DFT results

crystal, space group, system, theory, remark, result
quartz (SiO2), P3221, "As dopant on a Si site neighboring a C dopant on a Si site, charge 0, spin 1/2, about C1 symmetry, nucleus: O with 1 Si at 1.62 Å and 1 As at 1.73 Å, 1.73 Å from the atom with the most spin, the higher in isotropic coupling's size of 2 such", r²SCAN on HSE06 geometries, this charge is never the stable one; in a test radical the isotropic part was over 25% off the all-electron value, isotropic ¹⁷O HFCC -24.7 MHz; anisotropic ¹⁷O hyperfine coupling constant b (A∥ = a + 2b) -8.60 MHz
monoclinic HfO2, P21/c, "W in an interstitial position, charge -1, spin 1/2, about C1 symmetry, nucleus: O with 1 W at 2.11 Å and 3 Hf at 2.11 to 2.17 Å, 2.11 Å from the atom with the most spin", DD-PBE0 on HSE06 geometries, -, isotropic ¹⁷O HFCC -2.66 MHz; anisotropic ¹⁷O hyperfine coupling constant b (A∥ = a + 2b) -6.34 MHz; ¹⁷O quadrupole coupling constant -2.32 MHz; Voronoi spin population of the atom 0.050 electrons
θ-Al2O3, C2/m, "O-site vacancy, charge -1, spin 1/2, on the O site with 3 Al at a mean 1.79 Å, about Cs symmetry, nucleus: O with 4 Al at 1.79 to 2.07 Å, 2.07 Å from the atom with the most spin, mean of 2 alike", HSE06 hybrid DFT, -, isotropic ¹⁷O HFCC -45.2 MHz; anisotropic ¹⁷O hyperfine coupling constant b (A∥ = a + 2b) -3.40 MHz; ¹⁷O quadrupole coupling constant -1.16 MHz; asymmetry parameter of the electric-field-gradient (EFG) tensor 0.27; Voronoi spin population of the atom 0.032 electrons; s-projected spin magnetization within the atom's PAW sphere 0.004 electrons
monoclinic ZrO2, P21/c, "native O interstitial, charge +1, spin 1/2, about C1 symmetry, nucleus: O with 1 O at 1.36 Å and 3 Zr at 2.19 to 2.79 Å, part of the defect and with the most spin", HSE06 hybrid DFT, this charge is never the stable one, isotropic ¹⁷O HFCC -45.0 MHz; anisotropic ¹⁷O hyperfine coupling constant b (A∥ = a + 2b) -103 MHz; Voronoi spin population of the atom 0.559 electrons; s-projected spin magnetization within the atom's PAW sphere 0.009 electrons; p-orbital spin population in the atom's PAW sphere 0.507 electrons